At the HSEsol level, a thin (110)-oriented layer of GaN (gallium nitride) (about 8 Å thick, with In for the outermost Ga) (remark: doubtful: this k-mesh is coarse for a metal) shows a work function of 4.12 eV.
At the r²SCAN level, the (110) surface of rutile VO2 [P42/mnm] (12.8 Å film) shows a work function of 5.74 eV. Experimentally, VO2 (P21/c) has a work function of 4.81 eV.